Ga2Al5P4Sb3 (space group R3m), +1.5% biaxial strain in the (11-20) plane
functional: SevenNet-l3i5 (machine-learned potential)
ΔE vs. the undeformed cell: 3.941 meV/atom
average in-plane stress (tensile positive): 1.703 GPa

Mg2La2Pd (space group I4/mmm), +3% biaxial strain in the (001) plane
functional: PBEsol
ΔE vs. the undeformed cell: 7.351 meV/atom
average in-plane stress (tensile positive): 1.317 GPa

L10 CoPt (space group P4/mmm), -1.2% strain applied along the [110] axis
functional: MEAM (force field)
ΔE vs. the undeformed cell: 0.876 meV/atom
uniaxial tensile stress (negative in compression): -1.717 GPa

Si4C3Ge (space group P-43m), +1.5% biaxial strain in the (001) plane
functional: MACE-MPA-0 (machine-learned potential)
ΔE vs. the undeformed cell: 3.916 meV/atom
average in-plane stress (tensile positive): 3.245 GPa

cubic aluminium nitride (space group F4̄3m), strained +2.4% in shear between [001] and [110]
functional: LDA
ΔE vs. the undeformed cell: 3.483 meV/atom
shear stress: 4.572 GPa

Ga₃InPSb₃ (space group P3m1), [0001] axis strained by +2%, remaining dimensions unchanged
functional: rVV10+SOC
ΔE vs. the undeformed cell: 3.618 meV/atom
uniaxial tensile stress (negative in compression): 1.917 GPa

BPt₂ (space group P6₃/mmc), strained +2.25% in shear between [0001] and [112̄0]
functional: PET-OMat-S (machine-learned potential)
ΔE vs. the undeformed cell: 0.313 meV/atom
shear stress: 0.330 GPa

B1 strontium monoselenide, -3.6% equibiaxial strain in (001)
functional: PET-MAD-S 1.6 (machine-learned potential)
ΔE vs. the undeformed cell: 32.50 meV/atom
average in-plane stress (tensile positive): -5.155 GPa

AgBa₂Cd₂CuS₅ (space group Cm), +2.25% equibiaxial strain in (001)
functional: PBEsol
ΔE vs. the undeformed cell: 6.794 meV/atom
average in-plane stress (tensile positive): 2.080 GPa

B2NP (space group P-4m2), +1% uniaxial strain along [001]
functional: r2SCAN
ΔE vs. the undeformed cell: 1.221 meV/atom
uniaxial tensile stress (negative in compression): 4.787 GPa

S₂Sc₃ (space group R3̄m), strained +4.5% in shear between [112̄0] and [0001]
functional: PET-OMat-S (machine-learned potential)
ΔE vs. the undeformed cell: 6.333 meV/atom
shear stress: 2.259 GPa

ordered ZnS₀.₇₅Te₀.₂₅ (space group R3m), [0001] axis strained by -4.5%, remaining dimensions unchanged
functional: PET-OMAD-S (machine-learned potential)
ΔE vs. the undeformed cell: 17.72 meV/atom
uniaxial tensile stress (negative in compression): -6.105 GPa

rock salt vanadium monocarbide (space group Fm3̄m), strained +2.25% in shear between [110] and [001]
functional: GFN1-xTB (tight binding)
ΔE vs. the undeformed cell: 1.379 meV/atom
shear stress: 2.204 GPa

AsGa₄PSb₂ (space group Pmm2), +0.75% strain applied along the [010] axis
functional: PBEsol
ΔE vs. the undeformed cell: 0.385 meV/atom
uniaxial tensile stress (negative in compression): 0.699 GPa

WMo3Se8 (space group P-6m2), -1.5% uniaxial strain along [11-20]
functional: GFN1-xTB (tight binding)
remark: doubtful: it relaxed to a cell whose proportions differ from the given one's by over 8%
ΔE vs. the undeformed cell: 1.934 meV/atom
uniaxial tensile stress (negative in compression): -2.122 GPa

FH₂K₂Rb (space group I4/mmm), +1.5% equibiaxial strain in (001)
functional: LDA
ΔE vs. the undeformed cell: 1.688 meV/atom
average in-plane stress (tensile positive): 0.870 GPa

In5AlAs2Sb4 (space group P3m1), -2% biaxial strain in the (0001) plane
functional: PBEsol
ΔE vs. the undeformed cell: 7.781 meV/atom
average in-plane stress (tensile positive): -2.034 GPa

AlNaSe₂ (space group C2), +1.2% strain applied along the [010] axis
functional: r2SCAN
ΔE vs. the undeformed cell: 0.335 meV/atom
uniaxial tensile stress (negative in compression): 0.241 GPa

ilmenite-type LiNbO3 (space group R-3), +1% biaxial strain in the (0001) plane, other dimensions held
functional: PBEsol
ΔE vs. the undeformed cell: 2.207 meV/atom
average in-plane stress (tensile positive): 3.138 GPa

triiron aluminide (space group Fm3̄m), +2% equibiaxial strain in (001)
functional: LDA
remark: doubtful
ΔE vs. the undeformed cell: 6.022 meV/atom
average in-plane stress (tensile positive): 3.730 GPa

Zn3Cd2In2S8 (space group F222), -2.4% biaxial strain in the (001) plane
functional: PET-OMat-S+D3(BJ) (machine-learned potential)
ΔE vs. the undeformed cell: 5.727 meV/atom
average in-plane stress (tensile positive): -1.723 GPa

Ir₂Mg₄Sc₃Y (space group Amm2), -0.75% equibiaxial strain in (010)
functional: HSE06
ΔE vs. the undeformed cell: 0.610 meV/atom
average in-plane stress (tensile positive): -0.601 GPa

Ag₄CsKRb₂S₄ (space group C2/m), +1% equibiaxial strain in (100)
functional: r2SCAN
ΔE vs. the undeformed cell: 1.754 meV/atom
average in-plane stress (tensile positive): 1.009 GPa

nickel disilicide (space group Fm3̄m), strained +4.5% in shear between [110] and [001]
functional: MACE-MPA-0 (machine-learned potential)
ΔE vs. the undeformed cell: 4.791 meV/atom
shear stress: 2.524 GPa